Computed values

Li$_{9}$Co$_{7}$O$_{16}$ (space group #2) by r2SCAN+U → ΔE$_{hull}$ 9 meV atom⁻¹, density ρ 4.77 g/cm^3
NpMoO4(OH)2 (space group P-1) by r2SCAN+U → saturation magnetisation μ_0M_s 0.31 T
MgPt$_{6}$B$_{3}$ (space group #8) by r²SCAN → spectral reflectance R(λ) at 450 nm 53 %, spectral reflectance R(λ) at 550 nm 56 %, spectral reflectance R(λ) at 633 nm 60 %, spectral reflectance R(λ) at 650 nm 61 %
SrIrZnGa$_{2}$ (space group #123) by r²SCAN → average QTAIM charge of Sr 1.33 e, average QTAIM charge of Ir -1.51 e, average QTAIM charge of Zn 0.07 e, average QTAIM charge of Ga 0.06 e
Ni2Si (space group P-62m) by r²SCAN → nearest-neighbour bond length d(Ni–Si) 2.28 Å
Ca$_{6}$Au$_{3}$Ge$_{5}$ (space group #8) by r²SCAN → elastic stiffness constant C$_{11}$ 98.4 GPa, elastic stiffness constant C$_{12}$ 39.1 GPa, elastic stiffness constant C$_{13}$ 34.7 GPa, elastic stiffness constant C$_{22}$ 111 GPa, elastic stiffness constant C$_{23}$ 38.3 GPa, elastic stiffness constant C$_{33}$ 106 GPa
barium silver nitride Ba8AgN2 (space group C2/m) by r2SCAN+rVV10 → maximum ρλ over the transport axes 97.6 ×10⁻¹⁶ Ω m², current spin polarisation P 13 %
La$_{6}$Si$_{2}$ON (space group #225) by r²SCAN → imaginary part of the dielectric constant due to interband transitions at 3 eV 12, imaginary part of the dielectric constant due to interband transitions at 5 eV 6.3
Ca$_{2}$ScRh$_{5}$B$_{2}$ (space group #127) by r²SCAN → ħω_p 3.96 eV, root-mean-square Fermi velocity 4.97 ×10⁵ m/s, ρλ 16.7 ×10⁻¹⁶ Ω m², lowest plasma frequency ω$_{p}$ 3.89 eV, maximum plasma energy ħω_p 4.11 eV, resistivity–mean free path product along the best axis 14.0 ×10⁻¹⁶ Ω m²
FeCoRuGe (space group #216) by r²SCAN → formation energy from the elements -0.20 eV atom⁻¹
Cs$_{2}$ThAt$_{6}$ (space group #225) by r2SCAN+rVV10 → ΔE$_{hull}$ 0.0 meV atom⁻¹, density ρ 6.39 g/cm^3, formation energy per atom including spin-orbit coupling -1.266 eV atom⁻¹
demicheleite-(I) (BiSI) (space group Pnma) by r2SCAN+rVV10 → K/G 1.92, longitudinal speed of sound 2.38 km s⁻¹, transverse sound velocity 1.32 km s⁻¹, Debye-averaged speed of sound 1.47 km s⁻¹, T$_{Debye}$ 139 K, minimum lattice thermal conductivity 0.28 W m-1 K-1
Zr2FeGe (space group P21/m) by r²SCAN → elastic stiffness constant C$_{11}$ 233 GPa, elastic stiffness constant C$_{12}$ 75.3 GPa, elastic stiffness constant C$_{13}$ 71.6 GPa, elastic stiffness constant C$_{22}$ 184 GPa, elastic stiffness constant C$_{23}$ 133 GPa, elastic stiffness constant C$_{33}$ 163 GPa
YFeF6 (space group C2/m) by HSE06 → largest sphere-integrated Fe moment magnitude 4.11 μ_B
CuAu$_{5}$In$_{2}$ (space group #55) by r²SCAN → nearest-neighbour bond length d(Cu–Au) 2.69 Å, nearest-neighbour bond length d(Au–In) 2.82 Å
MnCu$_{4}$Au (space group #47) by r²SCAN → average volume of manganese atoms by Bader partitioning 11.7 Å3, average volume of copper atoms by Bader partitioning 12.2 Å3, average volume of gold atoms by Bader partitioning 18.1 Å3